## FeCo3 (Pmmm), (110) face, 4.0 Å thick film
EAM (force field) results
surface formation energy: 1.84 J/m^2

## B20 MnSi (P213), (001) surface, 4.5 Å film
SevenNet-0 (machine-learned potential) results
surface formation energy: 1.69 J/m^2

## NiAl4 (I4/m), (110) face, 4.3 Å thick film
DFT (PBEsol) results
surface formation energy: 1.31 J/m^2

## γ-P3N5 (Imm2), (100) surface, 5.2 Å film
DFT (LDA) results
surface formation energy: 2.42 J/m^2

## MgZnO2 (P-6m2), (11-20) face, 3.5 Å thick film
DFT (LDA) results
surface formation energy: 1.47 J/m^2

## GaAlNAs (R3m), (11-20) face, 5.3 Å thick film
PET-OMat-S (machine-learned potential) results
surface formation energy: 0.39 J/m^2

## Fe2PtPd (Pmmm), (110) face, 8.7 Å thick film
DFT (PBEsol) results
surface formation energy: 2.06 J/m^2

## CoCu (P63/mmc), (10-10) face, 4.3 Å thick film
DFT (PBEsol) results
surface formation energy: 2.06 J/m^2

## Cs2Pt3S2Se2 (Fmm2), (110) surface, 8.4 Å film
DFT (PBEsol) results
surface formation energy: 0.84 J/m^2

## CsRbTiF6 (P3m1), (11-20) face, 6.0 Å thick film
DFT (PBEsol) results
surface formation energy: 0.25 J/m^2

## PtCuAl4 (P4/mmm), (101) face, 13.4 Å thick film
DFT (PBE) results
remark: doubtful: it includes the strain energy of another functional's geometry
surface formation energy: 1.21 J/m^2

## GeSiO4 (P21/c), (001) face, 4.7 Å thick film
RPBE results
remark: doubtful: it includes the strain energy of another functional's geometry
surface formation energy: 1.11 J/m^2